Computed values

formula  space group  system  method  remark  result  expt.
InAl2BAs4  R3m, #160  neutral antisite As on the Al sublattice (site 2 of 2), 32-atom simulation cell  HISS  -  theoretical E_gap (HOMO-LUMO) 0.000 eV  -
Mg2VI6  P-31m, #162  -  HISS  -  theoretical largest energy gap near the Fermi level 4.923 eV; theoretical E_gap (HOMO-LUMO) 4.923 eV; highest spin magnetic moment among all atomic sites 2.825 μ_B  -
Ru2Cl5I  Amm2, #38  neutral vacant Cl site (site 3 of 3), 32-atom host supercell, chemical potentials taken from the elemental phases  DFT-r2SCAN  doubtful: it includes the strain energy of another functional's geometry  formation enthalpy 2.40 eV  -
Pd3In2As (100) surface  Cmc21, #36  11.6 Å thick film  DFT-HSE06  -  workfunction 4.23 eV  -
Be2Zn2STe3  P-4m2, #115  In-on-Be substitution, 1 of 8 replaced  DFT (LDA)  doubtful: it includes the strain energy of another functional's geometry  substitutional energy 1.13 eV  -
Zr2Fe3Si  P63/mmc, #194  Hf-on-Zr substitution, 25% Hf-doped  GAM  -  density of states within about 0.4 eV of the Fermi energy 0.608 states/eV per atom; spin polarization P close to the Fermi level -0.59 %; net spin magnetic moment per cell 9.105 μ_B; highest spin magnetic moment among all atomic sites 1.947 μ_B  -
Ni4CuAl5  P4/mmm  (110) surface, 8.2 Å film  BEEF-vdW  doubtful: it includes the strain energy of another functional's geometry  surface energy per unit area 1.53 J/m2  -
KMnTe2 (100) surface  I-4m2, #119  6.4 Å thick film  vdW-DF-C09  doubtful  workfunction 3.70 eV  -
BaCaSn (001) surface  Pnma, #62  19.1 Å thick film  optPBE-vdW  -  ionization potential (IP) 2.64 eV  -
WMoRh2  Pmm2, #25  neutral antisite Rh on the Mo sublattice, 32-atom host supercell, chemical potentials taken from the elemental phases  DFT-HSE06  doubtful: it includes the strain energy of another functional's geometry  formation enthalpy -0.56 eV  -
W  Pm-3n, #223  Cu substitutional (12-fold site), 1 of 32 replaced  HLE17  -  density of states within about 0.4 eV of the Fermi energy 0.538 states/eV per atom  -
TaPt  P4/nmm  neutral Ta-on-Pt antisite, 32-atom cell, Pt-rich  SevenNet-0 (machine-learned potential)  -  formation enthalpy 1.80 eV  -
La3BiS2 (11-20) surface  P-3m1, #164  4.3 Å thick film  DFT-r2SCAN  -  surface energy per unit area 0.89 J/m2  -
CaTl2O4  Cmcm, #63  neutral vacant Tl site, 42-atom simulation cell  DFT-HSE06  -  theoretical largest energy gap near the Fermi level 0.673 eV; theoretical E_gap (HOMO-LUMO) 0.000 eV; net spin magnetic moment per cell 3 μ_B; highest spin magnetic moment among all atomic sites 0.857 μ_B  -
PdZrSb2  -  thin (100)-oriented layer, thickness ≈ 8 Å, indices referred to the ordered cell  DFT-PBEsol  -  workfunction 4.38 eV  -
IrCo2 (11-20) surface  P-6m2, #187  3.9 Å thick film  PBEsol+DMFT  not the ground state  largest long-lived d-shell local moment in the paramagnetic state 1.439 μ_B; max. instantaneous d moment 1.818 μ_B; quasi-particle mass in units of the bare band mass 3.508  -
V3Cr2Al2  R-3m, #166  -  MACE-MPA-0 (machine-learned potential)  -  volume per atom 13.5 Å^3/atom  -
wurtzite ZnO  P63mc  Sb substituting for Zn, 1 in 18  DFT-HSE06  -  theoretical largest energy gap near the Fermi level 2.121 eV; theoretical E_gap (HOMO-LUMO) 0.000 eV  undoped ZnO (adamantine, P63mc): band gap = 3.3 eV (300 K)
Pb3Sn2Se2Te3 (100) surface  C2/m, #12  12.8 Å thick film  DFT-HSE06  doubtful: it includes the strain energy of another functional's geometry  surface energy per unit area 0.32 J/m2  -
cubic SnO2  Pa-3, #205  Li-on-Sn substitution, 1 of 16 replaced  r2SCAN+rVV10  -  net spin magnetic moment per cell 3 μ_B; highest spin magnetic moment among all atomic sites 0.381 μ_B  -
wurtzite-stannite Cu2HgSiS4  -  Nb-on-Si substitution, 1 of 4 replaced  DFT-PBEsol  -  theoretical largest energy gap near the Fermi level 0.562 eV; theoretical E_gap (HOMO-LUMO) 0.000 eV  -
Y5ScSb6  C2/m, #12  Ge-on-Sb substitution (site 2 of 2), 1 of 18 replaced  DFT-HSE06  -  substitutional energy 1.30 eV  -
Mg2Ga2S5  P-3m1, #164  neutral H at an interstitial site, 36-atom host supercell, chemical potentials taken from the elemental phases  MACE-MPA-0+D3(BJ) (machine-learned potential)  -  formation enthalpy 0.30 eV  -
V5Cr3 (110) surface  P4/mmm, #123  8.2 Å thick film  r2SCAN+rVV10  doubtful: it includes the strain energy of another functional's geometry  surface energy per unit area 3.23 J/m2  -
In2GaAlTe4 (100) surface  C2, #5  7.0 Å thick film  HISS  -  theoretical bandgap energy 1.95 eV  -
SrPd3Si  P4/nmm, #129  -  OFR2  -  density of states within about 0.4 eV of the Fermi energy 0.401 states/eV per atom  -
TiHf4NbC6  P3m1, #156  neutral antisite Nb on the Ti sublattice, 48-atom host supercell, chemical potentials taken from the elemental phases  PET-OMAD-S (machine-learned potential)  -  formation enthalpy 0.05 eV  -
BaPdO3 (10-10) surface  P63mc, #186  4.9 Å thick film  DFT-r2SCAN  -  surface energy per unit area 0.57 J/m2  -
SrMg2Zn2 (100) surface  I4/mmm, #139  8.8 Å thick film  HSEsol  -  density of states within about 0.2 eV of the Fermi energy 0.628 states/eV per atom  -
AgCu3  Imma  -  PET-OMat-S (machine-learned potential)  -  volume per atom 13.3 Å^3/atom  -
YNpSb2  P4/mmm, #123  -  PBEsol+SOC  -  net magnetic moment μ 0.87 μ_B/atom  -
WMoSSe3  P21/m, #11  two-dimensional (2D) nanosheet, layer count 2  HSE06+D3  -  ionization potential (IP) 5.35 eV  -